First-principles data

crystal, space group, system, method, remark, result
Rh2MoO6, P42/mnm, "(001) surface, 9.0 Å film", HSE06, doubtful, computed band-gap energy 0.63 eV
Zr-Cu compound ZrCu3, "P6_3/mmc, hexagonal", "(0001) facet, d_slab = 8.4 Å", HISS, doubtful: it includes the strain energy of another functional's geometry, γ_surf 1.78 J/m2
Zr-Ag-Zn compound Zr4AgZn, "P4/mmm, tetragonal", "(110) facet, d_slab = 6.9 Å", r2SCAN, -, average nearest-neighbor distance 2.860 Å; slab thickness between the outermost nuclei 5.218 Å; min. internuclear distance 2.756 Å
Cs5HBr4, I4/mmm, -, mBEEF, -, electron effective mass 0.58 m₀